| Crystal | Symmetry | System | Functional | Remark | Static dielectric constant ε0 | measured |
|---|---|---|---|---|---|---|
| CsCl | Pm3̄m, no. 221 | -3% biaxial strain in the (110) plane | PBE | - | 9.2 | unstrained CsCl (Pm-3m): static permittivity 6.95 |
| ZnO | F4̄3m, no. 216 | - | PBE | doubtful | 11.7 | ZnO (P63mc): static permittivity 8.84 (compressional-mode transducer orientation) |
| cubic HfO2 | Fm-3m | at 8 GPa | PBE | - | 31.8 | HfO2 (Fm-3m) at ambient pressure: static permittivity 22 (single crystal, 298 K, stabilized with 15% yttria) |
| InAl₂P₂As | Imm2, no. 44 | on the lattice of GaAl2P2As | PBEsol | doubtful | 11.5 | - |
| B2 RbCl | - | +2% biaxial strain in the (111) plane | PBE | - | 10.5 | unstrained RbCl (NaCl structure, Fm-3m): static permittivity 4.77 (200 K) |
| CaTiO3 | P4mm | - | PBE | - | 21.1 | CaTiO3 (Pnma): static permittivity 170 |
| K2NaCl3 | P-3m1 | - | PBE | - | 6.1 | - |
| ZrGeO₄ | Cmmm, no. 65 | - | PBEsol | - | 24.4 | - |